First-principles data

CoNiZn₂ (space group P4/mmm) / LDA / mean density of states in a window of roughly ±0.2 eV centred on E_F 1.004 states/eV per atom / average band velocity magnitude at E_F 2.615 10⁵ m/s / spin polarization around the Fermi energy -65.96 % / largest local magnetic moment (spin contribution) 0.936 Bohr magnetons
TaIrRhZn (space group I-4m2), -0.75% uniaxial strain along [001] / r²SCAN / mean density of states in a window of roughly ±0.2 eV centred on E_F 0.262 states/eV per atom / average band velocity magnitude at E_F 7.492 10⁵ m/s / strain energy per atom 0.410 meV/atom / uniaxial stress σ (positive in tension) -1.528 GPa
Ir₂Si (space group Fm-3m) / r2SCAN+SOC / mean density of states in a window of roughly ±0.2 eV centred on E_F 0.789 states/eV per atom
YNiInSi2 (space group I-4m2) / LAK / mean density of states in a window of roughly ±0.2 eV centred on E_F 0.403 states/eV per atom
MoN (space group P63/mmc), -0.5% uniaxial strain along [0001] / HSE06 / mean density of states in a window of roughly ±0.2 eV centred on E_F 0.280 states/eV per atom / strain energy per atom 0.597 meV/atom / uniaxial stress σ (positive in tension) -3.481 GPa
Nb₅Hf (space group C2/m), -1% axial strain in the [100] direction / r²SCAN / mean density of states in a window of roughly ±0.2 eV centred on E_F 1.401 states/eV per atom
Ti4GaIn (space group P-6m2) / LDA / mean density of states in a window of roughly ±0.2 eV centred on E_F 1.243 states/eV per atom
Au₂SnSb (space group R-3m), ε_biax = +1.5% in the (11-20) plane, all other strains zero / rMS-RPBEl / mean density of states in a window of roughly ±0.2 eV centred on E_F 0.467 states/eV per atom / average band velocity magnitude at E_F 9.921 10⁵ m/s
Ag₄SnSb (space group P4/mmm), (110)-plane biaxial strain: +1% / LDA / mean density of states in a window of roughly ±0.2 eV centred on E_F 0.323 states/eV per atom / strain energy per atom 1.959 meV/atom / mean in-plane normal stress in the tension-positive convention 1.525 GPa
AgHg2GaO4 (space group I-42m) / MS1 / mean density of states in a window of roughly ±0.2 eV centred on E_F 0.314 states/eV per atom
Mo₅Ru (space group P4/mmm) / LDA+SOC / mean density of states in a window of roughly ±0.2 eV centred on E_F 1.065 states/eV per atom
Ti₂N₂Se (space group P-3m1) / mTASK / mean density of states in a window of roughly ±0.2 eV centred on E_F 0.080 states/eV per atom
L12 Ag₃In / GGA-PBEsol / mean density of states in a window of roughly ±0.2 eV centred on E_F 0.295 states/eV per atom / average band velocity magnitude at E_F 12.23 10⁵ m/s / ħω_p (directional average) 8.431 eV / direction-averaged resistivity scaling figure of merit (ρ_0λ) 9.068 10⁻¹⁶ Ω m²
Pt₂IrCu₃ (space group P4/mmm) / vdW-DF2 / mean density of states in a window of roughly ±0.2 eV centred on E_F 1.171 states/eV per atom
TaPdIn (space group Cmcm) / LDA / mean density of states in a window of roughly ±0.2 eV centred on E_F 0.444 states/eV per atom
LaAgMgCd₄ (space group P4/mmm) / WC / mean density of states in a window of roughly ±0.2 eV centred on E_F 0.727 states/eV per atom
Pt₃CuAl₂ (space group P3m1), (0001)-plane biaxial strain: +3.6% / GGA-PBEsol / mean density of states in a window of roughly ±0.2 eV centred on E_F 0.514 states/eV per atom / strain energy per atom 29.22 meV/atom / mean in-plane normal stress in the tension-positive convention 8.190 GPa
MgZr₂Rh (space group P4mm), under 6 GPa / HSE06 / mean density of states in a window of roughly ±0.2 eV centred on E_F 0.360 states/eV per atom / average band velocity magnitude at E_F 5.125 10⁵ m/s
Re₃Si₄ (space group I4/mmm) / r²SCAN / mean density of states in a window of roughly ±0.2 eV centred on E_F 0.382 states/eV per atom
Ba₂RuCuN (space group P4/mmm) / PBEsol+SOC / mean density of states in a window of roughly ±0.2 eV centred on E_F 0.394 states/eV per atom
HfV₃Ga₂N₂ (space group P3m1) / r²SCAN / mean density of states in a window of roughly ±0.2 eV centred on E_F 0.669 states/eV per atom
rutile ruthenium oxide, ε_biax = +3% in the (110) plane, all other strains zero / WC / mean density of states in a window of roughly ±0.2 eV centred on E_F 0.627 states/eV per atom
BaLaPd₂P₂ (space group P-3m1), under 6 GPa / HSEsol+SOC / mean density of states in a window of roughly ±0.2 eV centred on E_F 0.205 states/eV per atom
Cu3Au-type TiIr₃, (111)-plane biaxial strain: +2% / MS2 / mean density of states in a window of roughly ±0.2 eV centred on E_F 0.688 states/eV per atom / average band velocity magnitude at E_F 4.636 10⁵ m/s / strain energy per atom 25.70 meV/atom / mean in-plane normal stress in the tension-positive convention 13.73 GPa
TaNbCr₄ (space group F-43m) / LDA / mean density of states in a window of roughly ±0.2 eV centred on E_F 1.107 states/eV per atom
ZrTa₂Hf₃ (space group P4/mmm) / MS1 / mean density of states in a window of roughly ±0.2 eV centred on E_F 1.686 states/eV per atom
CuZnGe (space group F-43m), lattice parameters set to AuZnGe values / r2SCAN+SOC / mean density of states in a window of roughly ±0.2 eV centred on E_F 0.352 states/eV per atom / average band velocity magnitude at E_F 10.26 10⁵ m/s
Zr4AlSn (space group I422) / rev-vdW-DF2 / mean density of states in a window of roughly ±0.2 eV centred on E_F 0.792 states/eV per atom
InAl2AsBi2 (space group P3m1) / LDA / mean density of states in a window of roughly ±0.2 eV centred on E_F 0.075 states/eV per atom / Hill-averaged shear modulus G_H 23.26 GPa / E_Hill 60.32 GPa / elastic stiffness coefficient c11 81.89 GPa / elastic stiffness coefficient c12 35.55 GPa / elastic stiffness coefficient c13 28.84 GPa
CaCu₂GaAl (space group I-4m2) / r²SCAN / mean density of states in a window of roughly ±0.2 eV centred on E_F 0.439 states/eV per atom / ħω_p (directional average) 6.707 eV / Drude plasma frequency for light polarized in the basal plane 7.110 eV / bare c-axis plasma frequency ω_p,c 5.817 eV / direction-averaged resistivity scaling figure of merit (ρ_0λ) 9.282 10⁻¹⁶ Ω m² / product of resistivity and electron mean free path in the ab plane 8.235 10⁻¹⁶ Ω m²
Mo2Ge (space group P-3m1) / LDA / mean density of states in a window of roughly ±0.2 eV centred on E_F 0.729 states/eV per atom / average band velocity magnitude at E_F 5.699 10⁵ m/s
Ti₂Ru₃PtAl₂ (space group I-4m2) / LDA / mean density of states in a window of roughly ±0.2 eV centred on E_F 0.087 states/eV per atom